First-principles data

α-cristobalite SiO2(101) with 4.9 single silanols per nm², band of the Si-O stretch of OH bonded to Hf and Si (one mode per cell) at the reacting site before the step O-HfCl3* + Me2NNH2 → O-HfCl2(NHNMe2)* + HCl (earlier: HfCl4 binds at O-H and loses Cl as HCl), 1.6 nm² cell / rev-vdW-DF2 / mean bond length ⟨r⟩ of the stretching bonds 1.688 Å